compound & case & method & remark & site-projected moment of Mg (Hirshfeld scheme) [Bohr magnetons] & total spin moment M$_{tot}$ [Bohr magnetons] \\
\hline
single Mg atom on freestanding 1T-HfSe$_{2}$ monolayer with one Se vacancy in the top Se layer & where it lands from above & r2SCAN+rVV10 & the spin state depends on the k-mesh & 0.00 & 2 \\
single Mg atom on suspended graphene with a one-ring pore (six C atoms removed) and N substituted at its 6 rim sites & where it lands & r2SCAN+rVV10 & the spin state depends on the k-mesh & 0.00 & 0 \\